First-principles data

HSE06 on r2SCAN geometries predicts that an O atom (bonded to 1 In, 1 Ga and 1 Zn; 3.77 Å from the defect) at interstitial H (charge -1; as a hydroxyl; nearest metals Zn at 2.5 Å, In at 2.5 Å, In at 2.6 Å, Zn at 2.6 Å and In at 3.6 Å) in low-density a-InGaZnO4 (ρ = 5.24 g/cm³) (remark: such values missed their lab check; a learned potential made the glass; metals trap two of the electrons, and in HSE06 such forms are almost never as stable as charge +1; includes a lasting rearrangement of the glass) has a quadrupole coupling C_Q of ¹⁷O of 4.37 MHz.
rev-vdW-DF2 predicts that the dissociation of COOH* into CO2* and H* on N-terminated ε-TaN(10-11) (remark: not checked against measurements) has a reaction energy (each species adsorbed separately) of -1.15 eV.
HSE06 predicts that O on S's site beside O on S's site across the layer in free-standing monolayer 2H-MoS2 (remark: not checked against measurements) has a binding energy (positive if they attract) (between neutral defects) of 0.16 eV.
transition-state theory on rev-vdW-DF2//r2SCAN+rVV10 predicts that the reaction H* + H* → H2(g) (recombinative desorption; both atoms leave one Ge atom) with both atoms from the first of two neighbouring top atoms that aren't dimerised (GeH-H and GeH-H) on hydrogen-terminated Ge(001)-2×1 surface (periodic surface cell, 2.56 nm²) (remark: r2SCAN+rVV10 missed its lab check on barriers) has a log10 of the rate constant of crossing the barrier in s⁻¹ (300 °C) of 1.1, a log10 of the rate constant of crossing the barrier in s⁻¹ (400 °C) of 3.0 and a log10 of the rate constant of crossing the barrier in s⁻¹ (500 °C) of 4.4.
PBEsol on r2SCAN+rVV10 geometries gives bulk tetragonal (P42/nmc) ZrO2 (clamped to the polar phase's lattice in its (100) plane, pseudocubic indices, fourfold axis in the plane along the polar phase's long axis) (remark: not checked against measurements) a calculated band gap of 4.06 eV.
r2SCAN ΔSCF on r2SCAN+rVV10 geometries predicts that an N atom (in C8H19N2OW; bonded to C and W; one of 2 alike) of the adsorbed product of the step O-W(NtBu)2(NMe2)* + H2O → O-W(NtBu)2(OH)* + HNMe2 (earlier: W(NtBu)2(NMe2)2 binds at O-H and loses NMe2 as HNMe2) on OH-terminated α-cristobalite SiO2(101) bearing 4.9 single Si–OH groups per square nanometer (coverage 0.61 × 10¹⁴ cm⁻²) (remark: its lab check passed, but had no case like this; the product may have lower forms) has a core-level N 1s binding energy (from the vacuum level of the adsorbate-free surface, calibrated to one measured line) of 402.67 eV.
DLPNO-CCSD(T)/CBS//B3LYP-D4 plus ωB97M-V/SMD solvation predicts that the reaction of water with Si(OH)F2–CH2SiH3 (model compound for SiC or SiCO) that cleaves the Si–C linkage in aqueous solution (in neat water with 3 additional explicit waters, associative route) (remark: this method missed its lab check; in ωB97M-V/SMD it lies below a neighboring minimum, so is no barrier from that side) has a Gibbs energy of the first transition state relative to the separated reactants (Si-O forms, 25 °C) of 36.6 kJ/mol.
rev-vdW-DF2 on r2SCAN+rVV10 geometries predicts that the reaction Si-Si + H2O → Si-OH + H-Si of one molecule with one Si-Si bond in a-Si:H with 10 at.% H (H12Si108 model) (minimum from a search over such bonds) (remark: the same calculation in r2SCAN+rVV10 missed its lab check on reaction energies; a learned potential made the glass; some cells of the glass have a lower form; includes a settling of the glass itself) has a reaction energy (from the free gas and the empty glass, negative if favourable) of -1.71 eV.
r2SCAN gives an In atom (bonded to 6 O; 3.74 Å from the defect) at an O vacancy holding one H (charge -1; as H on metal; the missing O was bonded to 3 In; nearest metals In at 1.8 Å, In at 1.9 Å, In at 2.1 Å, Ga at 3.5 Å and In at 3.7 Å) in amorphous In-Ga-Zn-O (In:Ga:Zn = 3:1:1) (remark: not checked against measurements; a learned potential made the glass; it may ionize in a larger cell; metals trap two of the electrons, and in HSE06 such forms are almost never as stable as charge +1; without the cell's charged background, about 0.2 eV higher per unit of positive charge; with the core hole its sign may differ) an initial-state In 1s binding-energy shift (relative to its element's mean in the defect-free film) of 0.01 eV and an initial-state In 1s binding-energy shift (relative to the same atom without the defect) of 0.03 eV.
r2SCAN+rVV10 gives Pd adatom on a free-standing 1H-WSe2 monolayer containing a single top-layer Se vacancy (adsorption from the upper side, 80 sheet atoms per supercell) a highest filled level relative to the vacuum (on the atom's side) of -5.26 eV and a lowest empty level relative to the vacuum (on the atom's side) of -3.79 eV.
HSE06 ΔSCF on r2SCAN+rVV10 geometries predicts that a surface Hf atom (bonded to 6 O, and to Cl of the adsorbate; 3.3 Å below the adsorbate-free surface's top heavy atom) beside intact adsorbed AlCl3 on amorphous HfO2 with a surface OH density of 6.7 nm⁻² (coverage 0.84 × 10¹⁴ cm⁻²) (remark: its lab check passed, but had no case like this; one small patch, and a learned potential made the glass; its calibration, in a metal, may not carry over; a bond of the surface opens; less sure for a transition metal in a compound) has a core-level Hf 4f7/2 binding energy (from the vacuum level of the adsorbate-free surface, calibrated to one measured line) of 20.85 eV.
CCSD(T)//ωB97X-D3(BJ) gives gaseous NbF (name: niobium monofluoride) (remark: not checked against measurements) a vertical ionization energy of 7.40 eV, an adiabatic ionization energy of 7.39 eV and a vertical electron affinity of 1.03 eV.
r2SCAN+rVV10 gives (0001)-oriented wurtzite Al0.67Sc0.33N between shorted (111)-oriented aluminum electrodes (8 cation planes thick, ordered alloy with zigzag chains of the rarer cation, fcc Al strained to fit the film, abrupt single-domain model, with 2/3 N added for each outermost cation at its top interface, polarized toward the top interface, at the interface that the polarization points away from) (remark: not checked against measurements; an electrode reconstructed) an areal density of contacts from the film's N to the electrode's Al of 10.9 per nm², a shortest length of contacts from the film's N to the electrode's Al of 1.93 Å, a mean length of contacts from the film's N to the electrode's Al of 1.95 Å, an areal density of contacts from the film's Sc to the electrode's Al of 14.5 per nm², a shortest length of contacts from the film's Sc to the electrode's Al of 2.92 Å and a mean length of contacts from the film's Sc to the electrode's Al of 3.24 Å.
HSE06 gives a regular Si-Si bond near the interface of SiO2 on Si(001) (model 2) (1.9 Å into the Si from interface 1, at a site bonded to 2 O + 2 Si) (remark: one site in one model; one charge is only metastable; this method missed its lab check; includes rebonding) a vertical level above valence band of Si (charge +1 to 0) of 0.62 eV, a relaxation energy after the vertical transition (charge +1 to 0) of 1.96 eV and a mass-weighted displacement ΔQ between the charge states (+1/0) of 13.5 amu^½ Å.
transition-state theory on rev-vdW-DF2//r2SCAN+rVV10 predicts that the etch step *OH + *OH → *O + H2O(g) (H2O forming from OH and a neighbouring OH; once the site has reacted with 2 HBr) on tetragonal SrTiO3(001) (clean, TiO2-terminated) (1.21 nm^2 surface supercell) (remark: not checked against measurements; the initial surface may have a lower form; the products lie above the transition state) has a log10 of the rate constant of crossing the barrier in s⁻¹ (25 °C) of 0.4, a log10 of the rate constant of crossing the barrier in s⁻¹ (250 °C) of 5.7 and a log10 of the rate constant of crossing the barrier in s⁻¹ (600 °C) of 8.5.
r2SCAN-D4//ωB97X-D3(BJ) predicts that gaseous Rh(NMe2)2⁺ (singlet, cation of: bis(dimethylamido)rhodium) (remark: a ground state's spin is unsure) has an electronic energy of the triplet relative to the singlet of 0.02 eV and an electronic energy of the quintet relative to the singlet of 0.41 eV.
HSE06 on r2SCAN geometries predicts that an In atom (bonded to 5 O; 3.32 Å from the defect) at an O vacancy holding two H (charge 0; as two H on metals; the missing O was bonded to 2 In and 1 Ga; nearest metals In at 1.8 Å, Ga at 2.1 Å, In at 2.4 Å, Ga at 3.1 Å and Zn at 3.4 Å) in amorphous In-Ga-Zn-O (In:Ga:Zn = 3:1:2) (remark: such values missed their lab check, which had only other elements; a learned potential made the glass; includes a lasting rearrangement of the glass) has a quadrupole coupling C_Q of ¹¹⁵In of -127 MHz.
PBE0-D3(BJ)//ωB97X-D3(BJ) gives the EI fragmentation AsH + e⁻ → H⁺ + As + 2e⁻ in the gas phase (remark: not checked against measurements) a thermochemical threshold energy at 0 K of 16.37 eV.
r2SCAN-D4//ωB97X-D3(BJ) gives gaseous WI6 (name: tungsten hexaiodide) (remark: not checked against measurements; probably a little low, as the bonds to iodine come out too short) an anion vertical detachment energy of 3.78 eV.
CCSD(T)//ωB97X-D3(BJ) gives the reaction InH3(PH3)(g) + e⁻ → InH2(PH3)(g) + H⁻(g) (remark: not checked against measurements) a thermochemical threshold energy at 0 K of 2.38 eV.
transition-state theory on RPBE//r2SCAN+rVV10 predicts that the reaction SiH4(g) → SiH3* + H* (dissociative adsorption; SiH3 goes to the Si atom and H to the Ge atom) at the two atoms of one dimer (bare Si and bare Ge) on clean Si0.5Ge0.5(001)-2×1, strained to the lattice of Si (−2.0%) (2.36 nm² cell) (remark: r2SCAN+rVV10 missed its lab check on barriers; one random arrangement of the alloy) has a log10 of the rate of crossing the barrier in s⁻¹ (from the gas at 1 Torr, per free site, 400 °C) of -2.3, a log10 of the rate of crossing the barrier in s⁻¹ (from the gas at 1 Torr, per free site, 600 °C) of -1.0, a log10 of the rate of crossing the barrier in s⁻¹ (from the gas at 1 Torr, per free site, 800 °C) of -0.1 and a log10 of the rate of crossing the barrier in s⁻¹ (from the gas at 1 Torr, per free site, 1000 °C) of 0.5.
HSE06-D3(BJ)//r2SCAN+rVV10 gives the reaction Hf* + F* + H(Me2amd)(g) → Hf(Me2amd)* + HF(g) (Me2amd = N,N'-dimethylacetamidinate) at a top Hf atom (originally bonded to 6 F) on (100) facet of HfF4 (1.52 nm^2 surface supercell) (remark: not checked against measurements) a reaction energy of the ligand's uptake of -0.52 eV.
HSE06-D3(BJ)//r2SCAN+rVV10 predicts that the reaction SiH2Cl* + H* → SiH2* + HCl(g) (elimination from an adsorbed fragment; the group's Cl leaves with the other site's H) at two neighbouring atoms of a step's edge (Si-SiH2Cl and Si-H) on stepped silicon (001)-(2×1) surface, nonrebonded SB edge structure, all other surface sites capped by H (periodic surface cell, 4.73 nm²) (remark: not checked against measurements; a lower path may exist; the path's product lies well above the lowest) has a reverse barrier (from the adsorbed products) of 0.04 eV and an overall barrier (largest rise from any state to a later one, desorption included) of 3.33 eV.
RPBE gives Mo/Ta(110) (single adatom) (remark: the same calculation in r2SCAN+rVV10 missed its lab check on metal adatoms) an adsorption energy from the free atom (negative if bound) of -4.724 eV.